Simulation summary

| Formula | Symmetry | Case | Functional | Input bandgap (HSE06+SOC) [eV] |
|---|---|---|---|---|
| radium barium cerium arsenide (RaBaCe2As4) | Imma, No. 74 | temperature: 600, bands: hse06, carriers: holes, doping: 19 | r2SCAN's bands fitted to HSE06's (with spin-orbit coupling) | 0.91 |
| cadmium antimonide (CdSb2) | I4_122, No. 98 | temperature: 600, bands: hse06, carriers: electrons, doping: 19 | r2SCAN's bands fitted to HSE06's (with spin-orbit coupling) | 0.34 |
| CdZnSbAs | P212121 | temperature: 600, bands: hse06, carriers: holes, doping: 19 | r2SCAN's bands fitted to HSE06's (with spin-orbit coupling) | 0.49 |
| Ga5Sb4P | I-4 | temperature: 900, bands: hse06, carriers: electrons, doping: 19 | r2SCAN's bands fitted to HSE06's (with spin-orbit coupling) | 0.87 |
| Mg3BiSb5 | I212121 | - | r2SCAN's bands fitted to HSE06's (with spin-orbit coupling) | 1.07 |
| RaBa2SrCe3ThAs8 | C2/m | temperature: 600, bands: hse06, carriers: holes, doping: 19 | r2SCAN's bands fitted to HSE06's (with spin-orbit coupling) | 0.82 |
| wulfenite (PbMoO4) | - | temperature: 900, bands: hse06, carriers: electrons, doping: 19 | r2SCAN's bands fitted to HSE06's (with spin-orbit coupling) | 3.58 |
| CuGaTeSe | Cc | temperature: 600, bands: hse06, carriers: holes, doping: 19 | r2SCAN's bands fitted to HSE06's (with spin-orbit coupling) | 1.26 |